DFT results

formula, space group, case, method, remark, calculated VBM–CBM gap [eV]
YbI2 (ytterbium(II) iodide), Pnnm, +1.8% shear strain between [001] and [100], r2SCANh, 4f levels left out, 4.71